Calculated properties

## gaseous GaCl2Br⁺, doublet, cation of: bromodichlorogallium
ωB97X-D3(BJ) results
harmonic wavenumber of normal mode 1 of 6 in order of increasing frequency: 75 cm⁻¹
harmonic wavenumber of normal mode 2 of 6 in order of increasing frequency: 109 cm⁻¹
harmonic wavenumber of normal mode 3 of 6 in order of increasing frequency: 139 cm⁻¹
harmonic wavenumber of normal mode 4 of 6 in order of increasing frequency: 225 cm⁻¹
harmonic wavenumber of normal mode 5 of 6 in order of increasing frequency: 396 cm⁻¹
harmonic wavenumber of normal mode 6 of 6 in order of increasing frequency: 555 cm⁻¹

## first transition state in the aqueous cleavage of the Si-O bond of SiF2-O in the ring SiF2O(SiH2O)3 (a cluster model of SiO2) by acid hydrolysis with H3O⁺, 3 further explicit waters, etchant at 1 mol/L, associative path; at this point: Si-O forms
B3LYP-D4/C-PCM results
d(Si–O) for the bond to the leaving group: 1.616 Å
magnitude of the imaginary wavenumber: 160 cm⁻¹
length of the forming Si–O bond: 2.331 Å
angle between the forming bond and the leaving-group bond: 82 °

## InP, B_In, neutral charge state, defect density 1×10²⁰ cm⁻³
r2SCAN + T-matrix and Boltzmann transport results
remark: this method missed its lab check
κL reduction at 300 K: 60 %
increase in inverse thermal conductivity at 300 K: 23 m K/kW

## monoclinic Ga2O3, (V_Ga + N_O) complex, lowest-energy configuration for each charge state
HSE06 hybrid DFT results
remark: not checked against measurements
relaxation volume in charge state +3 with the Fermi level at the valence band maximum: -0.1 Å^3
V_rel (q = +3, EF = CBM): 22.1 Å^3

## gas-phase electron-impact dissociative ionization SrI + e⁻ → Sr⁺ + I + 2e⁻
PBE0-D3(BJ)//ωB97X-D3(BJ) results
remark: not checked against measurements; the neutral has a lower form
thermochemical onset at 0 K: 8.65 eV

## WOCl4 adsorbed on hydroxylated monoclinic ZrO2(-111), with 4.5 bridging OH per nm², coverage 0.75 per nm², intact
r2SCAN+rVV10 results
remark: a bond of the surface opens
shortest adsorbate–surface Cl–Zr distance: 2.66 Å
shortest adsorbate–surface W–O distance: 2.05 Å
d_min(H···O) for O-H···O hydrogen bonds donated by the surface: 1.82 Å
largest change in W–Cl bond distance upon adsorption: 0.297 Å
largest change in W–O bond distance upon adsorption: 0.029 Å

## first activated complex in the rupture of the Si-N bond of the SiCN model cluster Si(NH2)3-NHCH3 by the F⁻ anion in aqueous medium, 3 further explicit waters, etchant at 1 mol/L, associative path; at this point: Si-F forms
B3LYP-D4/C-PCM results
d(Si–N) for the bond to the leaving group: 1.777 Å
magnitude of the imaginary wavenumber: 156 cm⁻¹
length of the forming Si–F bond: 2.362 Å
angle between the forming bond and the leaving-group bond: 176 °

## dissociative electron attachment to gas-phase FCO yielding CF⁻ + O
PBE0-D3(BJ)//ωB97X-D3(BJ) results
remark: not checked against measurements
thermochemical onset at 0 K: 6.40 eV

## amorphous In-Ga-Zn-O (In:Ga:Zn = 1:1:2), O atom (bonded to 2 Ga and 1 Zn; 3.12 Å from the defect) at an O vacancy (charge 0; the missing O was bonded to 1 In, 1 Ga and 1 Zn; nearest metals Ga at 1.4 Å, In at 1.8 Å, Zn at 2.4 Å, Zn at 3.2 Å and Zn at 3.3 Å)
HSE06 on r2SCAN geometries results
remark: such values missed their lab check; a learned potential made the glass
nuclear quadrupole coupling constant C_Q of ¹⁷O: 4.76 MHz

## AlF2I/NiAl(110) with mixed Al/Ni termination
rev-vdW-DF2 results
remark: this method missed its lab check on binding energies; a bond is so stretched that an adsorbate may be little more than its pieces
adsorption free energy in the harmonic approximation at 200 °C and 10 Pa: -0.77 eV
adsorption free energy in the harmonic approximation at 300 °C and 10 Pa: -0.51 eV
adsorption free energy in the harmonic approximation at 400 °C and 10 Pa: -0.25 eV

## MoCl4 + Al → MoCl3 + AlCl reaction with all species adsorbed on Mo(321)
harmonic transition-state theory on RPBE//rev-vdW-DF2 results
remark: the barrier may be too low, as DFT didn't follow the whole path; a reactant or product has no intact minimum
log10 of the forward rate constant in site⁻¹ s⁻¹ at 200 °C and unit coverages: 6.8
log10 of the forward rate constant in site⁻¹ s⁻¹ at 300 °C and unit coverages: 7.9
log10 of the forward rate constant in site⁻¹ s⁻¹ at 400 °C and unit coverages: 8.6

## the gas-phase ligand exchange SiF4 + AlH(CH3)2 → SiHF3 + Al(CH3)2F
ωB97M-V//ωB97X-D3(BJ) results
remark: not checked against measurements
TS enthalpy at 298 K relative to separated reactants (singlet pathway, step 2 of 2): -21.5 kJ mol⁻¹

## wurtzite AlN with Y on 33.3% of the cation sites, (0001) film at -2% biaxial strain, one quasi-random Al32Y16N48 cell, single domain
r2SCAN+rVV10 results
clamped-ion piezoelectric coefficient e33: -0.63 C/m²
e33, ionic part: 2.28 C/m²
C33 at fixed internal atomic coordinates: 376 GPa

## gaseous RhCp(CO)(py), name: carbonyl(cyclopentadienyl)(pyridine)rhodium
B2GP-PLYP-D3(BJ)//ωB97X-D3(BJ) results
remark: not checked against measurements
IP_vert: 6.29 eV
IE_ad: 6.11 eV
vertical first electron affinity: -0.02 eV
electron affinity E(optimized neutral) − E(optimized anion): 0.33 eV
vertical detachment energy of the anion: 0.39 eV

## SrRh6As4 [P-6m2], r2SCAN structure
r2SCAN meta-GGA results
product of bulk resistivity and electron mean free path for current along a, with constant mean free path: 18.9 ×10⁻¹⁶ Ω m²
resistivity–mean free path product for transport along c, constant-λ approximation: 18.9 ×10⁻¹⁶ Ω m²
resistivity-mean free path product ρλ in the constant-λ approximation (from the orientationally averaged conductivity): 18.9 ×10⁻¹⁶ Ω m²

## Au [Fm-3m], Au vacancy at the intrinsic stacking fault on (111), relative to its site in the bulk
RPBE on rescaled r2SCAN geometries (VASP) results
remark: not checked against measurements
segregation energy in a hexagonally stacked layer 1.2 Å from the fault centre: 0.044 eV
relative energy of the site with local cubic stacking at a distance of 3.6 Å from the middle of the fault: 0.016 eV
relative energy of the site with local cubic stacking at a distance of 6.0 Å from the middle of the fault: 0.003 eV